Simulation summary

orthorhombic CaBiVO5 (Pbca) was studied in r2SCAN+U, where its bulk modulus B equals 76 GPa.

monoclinic Nb8W2Mo (C2/m) was studied in r2SCAN, where its bulk modulus B equals 203 GPa.

triclinic Sr16AgNi15O48 (P1) was studied in r2SCAN+U, where its bulk modulus B equals 94 GPa.

tetragonal Sc4Mg3Cu (P4/mmm) was studied in PBEsol, where its bulk modulus B equals 56 GPa.

Within r2SCAN, hexagonal Nb4GeC3 (P63/mmc) is found to have a bulk modulus B of 238 GPa.

orthorhombic Sc2Pt3Si5 (Ibam) was studied in r2SCAN, where its bulk modulus B equals 159 GPa.

Within r2SCAN, cubic SrNiO3 is found to have a bulk modulus B of 158 GPa.

cubic Sr4Bi3 (I-43d) was studied in r2SCAN+rVV10, where its bulk modulus B equals 33 GPa.